| compound | symmetry | method | calculated minimum direct energy gap [eV] |
|---|---|---|---|
| BaFe2HfO6 | R3 | DFT-PBE | 0.936 |
| Al2GaIn3N6 | Cm | HSE06@PBE | 1.854 |